formula  symmetry  system  functional  remark  result
Sc4ZrN5  Immm, no. 71  -  r2SCAN+SOC  doubtful: it includes the strain energy of another functional's geometry  formation energy -2.2 eV/atom
Pd2Ni6N  Fm-3m  -  r2SCAN  -  formation energy 0.1 eV/atom
dititanium nitride(11-20)  P-31m, no. 162  10.2-Å-thick slab  MACE-MPA-0 (machine-learned potential)  -  surface energy 2.5 J/m2
HfAgCuIn(110)  F-43m, no. 216  9.2-Å-thick slab  r2SCAN+SOC  doubtful  density of states within about 0.2 eV of the Fermi level 0.516 states/eV per atom
Co4PdNi(110)  Amm2, no. 38  4.3-Å-thick slab  PBEsol  -  net magnetic moment 1.4 μB/atom
LaNiSb  P6_3/mmc, no. 194  -  HSE06  -  calculated band gap 0.0 eV
ZnBi2O4(010)  C2/m, no. 12  3.4-Å-thick slab  BEEF-vdW  doubtful: it includes the strain energy of another functional's geometry  surface energy 0.4 J/m2
CaLa  -  (110) film, about 10 Å thick ({100} on the underlying cubic axes), with Li for the outermost Ca  PBEsol  -  density of states within about 0.2 eV of the Fermi level 1.381 states/eV per atom
Ag2In2GeO6  C2/m, no. 12  -  SevenNet-0 (machine-learned potential)  -  lowest optical phonon at the zone centre (negative if imaginary) 46.62 cm⁻¹
Fe6CrMo2Mn3  Immm  -  PBEsol  -  formation energy 0.1 eV/atom
Ba3CaPd  R-3m, no. 166  -  r2SCAN  -  lattice constant a 8.948 Å; lattice constant c 10.96 Å
Ga3NPSb  C2, no. 5  Te dopant on a Sb site (Te_Sb), 1 of 5 replaced  HSE06  -  substitution energy -0.4 eV